Calculated properties

At the PBEsol on HSE06 geometries level, a vacancy on the In sublattice neighboring a vacancy on the P sublattice in cubic InP (F-43m) (charge +1, spin 1/2, about Cs symmetry, nucleus: P with 4 In at 2.56 Å, 4.09 Å from the atom with the most spin, mean of 2 alike) (remark: the isotropic part lacks core polarization; in a test radical the isotropic part was over 25% off the all-electron value) shows an isotropic ³¹P hyperfine coupling a of 23.4 MHz and an axial ³¹P hyperfine coupling b (A∥ = a + 2b) of 17.9 MHz.
At the PBEsol on HSE06 geometries level, a P atom occupying a N lattice site neighboring an interstitial H atom in wurtzite GaN (P63mc) (charge 0, spin 1/2, about Cs symmetry, nucleus: P with 1 H at 1.69 Å and 4 Ga at 2.22 to 2.27 Å, part of the defect, 1.69 Å from the atom with the most spin) (remark: this charge is never the stable one; the isotropic part lacks core polarization; in a test radical the isotropic part was over 25% off the all-electron value) shows an isotropic ³¹P hyperfine coupling a of 294 MHz and an axial ³¹P hyperfine coupling b (A∥ = a + 2b) of 29.8 MHz.
At the PBEsol on HSE06 geometries level, a vacancy on the P sublattice in zinc-blende GaP (charge -2, spin 1/2, about C2 symmetry, nucleus: P with 4 Ga at 2.35 to 2.56 Å, 2.56 Å from the atom with the most spin, mean of 2 alike) (remark: this charge is never the stable one; the isotropic part lacks core polarization; in a test radical the isotropic part was over 25% off the all-electron value) shows an isotropic ³¹P hyperfine coupling a of 229 MHz and an axial ³¹P hyperfine coupling b (A∥ = a + 2b) of 10.3 MHz.
At the HSE06 level, P on C's site next to interstitial H in 4H-SiC (P63mc) (4H polytype, charge +1, spin 1/2, on the hexagonal site of C, about Cs symmetry, nucleus: P with 1 H at 1.72 Å and 4 Si at 2.15 to 2.18 Å, part of the defect, 1.72 Å from the atom with the most spin) (remark: this charge is never the stable one; the isotropic part lacks core polarization) shows an isotropic ³¹P hyperfine coupling a of 128 MHz and an axial ³¹P hyperfine coupling b (A∥ = a + 2b) of 19.2 MHz.
According to DD-PBE0 on HSE06 geometries, an As atom occupying a Si lattice site neighboring a P atom occupying a Si lattice site in quartz (SiO2) (P3221) (charge -1, spin 1/2, about C1 symmetry, nucleus: P with 4 O at 1.45 to 1.57 Å, part of the defect, 3.87 Å from the atom with the most spin) (remark: this charge is never the stable one; the isotropic part lacks core polarization) has an isotropic ³¹P hyperfine coupling a of 18.4 MHz and an axial ³¹P hyperfine coupling b (A∥ = a + 2b) of 2.04 MHz.
At the PBEsol on HSE06 geometries level, a P atom occupying a N lattice site in beta-Si3N4 (charge +1, spin 1/2, on the N site with 3 Si at a mean 1.73 Å, about C3h symmetry, nucleus: P with 3 Si at 2.12 to 2.13 Å, part of the defect and with the most spin) (remark: this charge is never the stable one; the isotropic part lacks core polarization; in a test radical the isotropic part was over 25% off the all-electron value) shows an isotropic ³¹P hyperfine coupling a of 200 MHz and an axial ³¹P hyperfine coupling b (A∥ = a + 2b) of 239 MHz.
According to r²SCAN on HSE06 geometries, a P atom occupying a Si lattice site neighboring an interstitial H atom in sinoite (Si2N2O) (charge -1, spin 1/2, about C1 symmetry, nucleus: P with 1 O at 1.63 Å and 1 N at 1.76 Å, part of the defect and with the most spin) (remark: this charge is never the stable one; the isotropic part lacks core polarization) has an isotropic ³¹P hyperfine coupling a of 401 MHz and an axial ³¹P hyperfine coupling b (A∥ = a + 2b) of 307 MHz.